With DLPNO-CCSD(T)/CBS//B3LYP-D4 plus ωB97M-V/SMD solvation, we obtain for the oxidation of the Si-Si linkage in SiH$_{2}$(SiH$_{3}$)-SiH$_{3}$ (a molecular model of silicon) in aqueous media with H$_{2}$O$_{2}$ as the oxidant (2 extra explicit H2O, [etchant] = 1 M, multistep oxidation, not the lowest path found) (remark: this method missed its lab check; a structure keeps a stray imaginary mode) a Gibbs free energy barrier at 25 °C (largest rise from the reactants or any preceding minimum) of 130.7 kJ mol⁻¹.
With r2SCAN ΔSCF, we obtain for an O atom (neighbours Ga at 1.85 Å (which has 4 O), In at 2.09 Å (5 O), In at 2.17 Å (5 O); 2.74 Å from the defect) at an O vacancy with one H 3.4 Å away (charge -1; as H on metal; the missing O was bonded to 2 In, 1 Ga and 1 Zn; the metals nearest to the vacant site are In at 1.5 Å, In at 1.8 Å, In at 2.6 Å, In at 2.8 Å and Ga at 3.4 Å) in non-crystalline In–Ga–Zn oxide with [In]:[Ga]:[Zn] = 2:3:1 (remark: not checked against measurements; a learned potential made the glass; metals trap two of the electrons, and in HSE06 such forms are almost never as stable as charge +1; without the cell's charged background, about 0.2 eV higher per unit of positive charge) an O 1s chemical shift in binding energy, referenced to the average of all O sites in the defect-free film of 0.32 eV.
With DFT-r2SCAN, we obtain for the metal with the most spin at an O vacancy holding one H (charge 0; with one electron trapped on metals) in amorphous In-Ga oxide (In:Ga = 1:2) (remark: not checked against measurements; a learned potential made the glass; this method's Ga and In couplings were 30 to 70% too small in two measured radicals; the isotropic part lacks core polarization; such forms are almost never the stable ones; some sites may ionize in a larger cell; some sites have a separate and much higher structure than the next lower charge's) an average Fermi contact coupling A$_{iso}$ of ⁶⁹Ga over the 14 sites where that is Ga of 2445 MHz, a lowest isotropic hyperfine coupling of gallium-69 over 14 sites where that is Ga of 1412 MHz, a maximum isotropic hyperfine coupling constant of ⁶⁹Ga over 14 sites where that is Ga of 3750 MHz and a site-to-site 1σ variation in the isotropic hyperfine coupling of ⁶⁹Ga over the 14 sites where that is Ga of 779 MHz.
With rev-vdW-DF2, we obtain for an ordered monolayer of the thiol C6H6S (R-SH → RS* + H*, R = phenyl, H* on a surface anion) on uncovered β-Ga$_{2}$O$_{3}$ (010) surface (surface density 4.37 molecules per nm², 3 in each cell) an avg. no. of bonds to substrate of 1.33 per molecule and a mean d(S_mol–Ga_surf) of 2.34 Å.
With HSE06 on r2SCAN geometries, we obtain for an O atom (bonded to 1 In and 3 Zn at 1.90 to 2.34 Å) in amorphous In-Ga-Zn oxide (In:Ga:Zn = 1:1:4) (defect-free, quenched sample 5) (remark: such values missed their lab check; a learned potential made the glass; the sign means little, as η is near 1) a ¹⁷O quadrupolar coupling constant C_Q of -3.96 MHz.
With binary-encounter-Bethe (BEB) theory on Hartree-Fock orbitals with an ωB97M-V threshold, we obtain for gaseous SiF(NH2)3 (name: triaminofluorosilane) (remark: this method missed its lab check) a total electron ionization (EI) cross-section maximum of 10.8 Å².
With r2SCAN+rVV10, we obtain for one Au adatom on the Ir(111) surface biaxially compressed by 3% (remark: not checked against measurements) a lowest-barrier direction's hop activation energy of 0.150 eV.
With r2SCAN ΔSCF on r2SCAN+rVV10 geometries, we obtain for a C atom (in a molecule with no bond to the surface; bonded to N and 3 C) of intact adsorbed tBuNH2 on amorphous SiO$_{2}$ surface with OH at an areal density of 4.1 nm⁻² (adsorbed at a surface density of 0.69 × 10¹⁴ per cm²) (remark: its lab check passed, but had no case like this; one small patch, and a learned potential made the glass; the surface is metastable, as it has a lower form; at best metastable, as a reacted form is lower) an E$_{B}$(C 1s) (adsorbate-free surface E$_{vac}$ = 0, calibrated to one experimental line) of 291.45 eV.